LiScCuAl (F-43m), on the lattice of LiScAuAl by mBEEF → density of states within about 0.2 eV of the Fermi level 0.182 states/eV per atom, mean Fermi velocity 3.363 10⁵ m/s
Co2PdSn4 (R-3m) by r²SCAN+rVV10 → density of states within about 0.2 eV of the Fermi level 0.557 states/eV per atom